At the r²SCAN level, K2CN2 (potassium carbodiimide) in No. 12 (temp. 300 K) shows a median MFP of heat-carrying phonons of 7.0 nm and a κ-weighted median phonon relaxation time of 2.5 ps.
At the r2SCAN+U level, NiSO4·H2O in C2/c (at 300 K) shows a median MFP of heat-carrying phonons of 21 nm and a κ-weighted median phonon relaxation time of 7.3 ps.
According to r²SCAN, MgCN2 in R-3m (at 300 K) has a median MFP of heat-carrying phonons of 25 nm, a median vg of heat-carrying phonons of 4.7 km/s and a κ-weighted median phonon relaxation time of 4.6 ps.
At the r²SCAN level, K3Y(BO3)2 in Pnnm (at 300 K) shows a median MFP of heat-carrying phonons of 2.1 nm and a κ-weighted median phonon relaxation time of 0.94 ps.
At the r2SCAN+U level, Ca3Ge3Mo2O12 in Ia-3d (at 600 K) shows a median MFP of heat-carrying phonons of 18 nm, a median vg of heat-carrying phonons of 3.4 km/s and a κ-weighted median phonon relaxation time of 4.8 ps.
According to r2SCAN+rVV10, CuC4N2H4Cl2 in No. 12 (temp. 300 K) has a median MFP of heat-carrying phonons of 9.2 nm.
At the r2SCAN+U level, MgMnP4O12 in No. 15 (temp. 300 K) shows a median MFP of heat-carrying phonons of 8.6 nm and a κ-weighted median phonon relaxation time of 3.1 ps.
At the r²SCAN level, Ca4(CN2)N2 in No. 62 (temp. 300 K) shows a median MFP of heat-carrying phonons of 7.5 nm and a κ-weighted median phonon relaxation time of 2.4 ps.